DFT results

| Formula | Case | Functional | Remark | NQCC C_Q for ¹⁷O [MHz] | Asymmetry parameter of the nuclear quadrupole interaction |
|---|---|---|---|---|---|
| reduced-density amorphous InGaZnO₄ (ρ = 5.53 g cm⁻³) | O atom (bonded to 2 In, 1 Ga and 1 Zn; 2.37 Å from the defect) at an O vacancy (charge +2; the missing O was bonded to 3 Ga and 1 Zn; nearest metals Ga at 2.1 Å, Zn at 2.3 Å, Ga at 2.4 Å, Ga at 2.4 Å and Ga at 3.1 Å) | r2SCAN | such values missed their lab check; a learned potential made the glass | 3.66 | 0.74 |